{"compound": "Ta3Pt4Cu", "space_group": "Pmmm", "method": "DFT-PBEsol", "E_form [eV/atom]": -0.51}
{"compound": "Sr2Ag3In", "space_group": "Cm", "method": "r2SCAN+D3(BJ)", "cell volume per atom [Å³/atom]": 25.9}
{"compound": "K6Au2IBr3", "space_group": "C2", "method": "DFT-HSE06", "electron effective mass [m0]": 0.85}
{"compound": "Au2MgSiTe4", "space_group": "I-4", "method": "PET-OMat-S (machine-learned potential)", "E_form [eV/atom]": -0.23}